{"compound": "K₃NaTh₂O₆", "space_group": "C2/c", "method": "r2SCAN", "3p-projected electron count per K site in the occupied bands": 6.0, "normalized first moment of the occupied K 3p projected density of states about the VBM [eV]": -12.27, "6d-projected electron count per Th site in the occupied bands": 1.5, "normalized first moment of the occupied Th 6d projected density of states about the VBM [eV]": -1.84, "5f-projected electron count per Th site in the occupied bands": 0.7, "normalized first moment of the occupied Th 5f projected density of states about the VBM [eV]": -0.80}
{"compound": "Ca5Ge3H", "space_group": "I4/mcm", "method": "r2SCAN", "second-order elastic constant C11 [GPa]": 93.9, "second-order elastic constant C12 [GPa]": 19.1, "second-order elastic constant C13 [GPa]": 29.8, "second-order elastic constant C33 [GPa]": 67.7, "second-order elastic constant C44 [GPa]": 37.3, "second-order elastic constant C66 [GPa]": 35.9}